## Ba3La2Ge2Se4 [R-3m]
r2SCAN+rVV10 results
bulk modulus: 52 GPa

## orthorhombic BaCaCdSb₂ [Cmc2₁, #36], temperature: 300
Boltzmann equation in PET-MAD, on a structure that the potential relaxed and DFT didn't results
share of the lattice thermal conductivity that is tunnelling between modes at 300 K by the Boltzmann equation in a learned potential: 26.69 %
share of the heat-carrying phonons' scattering that is by four-phonon collisions at 300 K by the Boltzmann equation in a learned potential: 4.8 %
free path beyond which half of the heat is carried at 300 K by the Boltzmann equation in a learned potential: 4.2 nm
lattice thermal conductivity along a at 300 K by the Boltzmann equation in a learned potential: 0.73 W/(m K)
lattice thermal conductivity along b at 300 K by the Boltzmann equation in a learned potential: 0.34 W/(m K)
lattice thermal conductivity along c at 300 K by the Boltzmann equation in a learned potential: 0.48 W/(m K)

## La7Mg2N8 [P-3m1]
DFT-PBEsol results
bulk modulus: 125 GPa

## MgTaVCoIr2Sb3 [Cc]
DFT (r2SCAN) results
magnetic moment: 0.00 μB/atom

## tetragonal TeSe [P4/nmm, #129]
DFT (r2SCAN) results
density: 5.33 g/cm³
energy above competing phases: 217 meV/atom
cohesive energy: 2.19 eV/atom
states at Fermi level: 0.68 per eV per atom

## tetragonal ScMn₂Co₄Ga(211) surface [P4/mmm, #123]
DFT (r2SCAN) results
work function: 3.69 eV

## monoclinic Be₅CO₅ [Cm, #8]
DFT (r2SCAN) results
formation energy: -2.47 eV/atom

## trigonal TiMoTeSeS₂ [P-3m1, #164], temperature: 300, bands: hse06
Boltzmann transport with scattering in proportion to the density of states (r2SCAN's bands fitted to HSE06's, with spin-orbit coupling) results
Seebeck coefficient without doping at 300 K, with scattering in proportion to the density of states: -7 μV/K

## orthorhombic ordered Sn₀.₅Si₀.₅O₂ [Cmcm, #63], wavelength: 248, thickness: 2000, diameter: 80, bias: 5, gap: HSE06, bands: semilocal
AMSET (on r2SCAN's bands) results
mobility of electrons in the photodiode: 97.8 cm²/(V s)
mobility of holes in the photodiode: 8.9 cm²/(V s)

## Ca2MgTe3 [R-3m], bands: hse06, direction: fastest, kelvin: 300, field: 100, length: 50, alpha: 1.51
ensemble Monte Carlo (on r2SCAN's valleys corrected by HSE06, with an input set by hand) results
remark: with an input chosen by hand
maximum drift velocity of electrons: 0.95 10⁷ cm/s
field at which electrons reach 90% of their maximum velocity: 110 kV/cm
drift velocity of electrons at 100 kV/cm: 0.82 10⁷ cm/s
mean energy of electrons at 100 kV/cm: 0.093 eV
mean velocity of electrons over their first 50 nm at 100 kV/cm: 0.78 10⁷ cm/s
electron mobility along the field by Monte Carlo: 110 cm²/(V s)

## YAlO3 [Pnma], (121) surface
DFT (r2SCAN) results
ionization potential: 6.65 eV

## rhombohedral Mg₅SiSb₂ [R-3m, #166], temperature: 300, bands: hse06, carriers: electrons, doping: 19
phonons at Γ and the response to a field (r2SCAN+rVV10) results
static permittivity, as AMSET was given it: 22.7
polar phonon's effective energy: 29 meV